[PBEsol on r2SCAN+rVV10 geometries] unsupported 6-cation-layer ZrO2 (-111) slab cleaved from the monoclinic P21/c phase, with 2 H2O taken up on each face, doped with 1 Si for Zr per 44 Å² cell, dopants in the middle layers (remark: not checked against measurements; sensitive to the arrangement of H): size of the change in the vacuum-level discontinuity caused by doping = 0.41 eV
[r2SCAN on r2SCAN+rVV10 geometries] isolated slab with 6 metal-atom layers built from bulk P42/nmc ZrO2 in the (101) orientation, Miller indices referred to the 3.6 × 3.6 × 5.2 Å cell, 2 H2O per face, 2 Gd_Zr + 1 V_O per 45 Å² surface cell, dopants in the middle layers (remark: not checked against measurements; sensitive to the arrangement of H): size of the change in the vacuum-level discontinuity caused by doping = 0.38 eV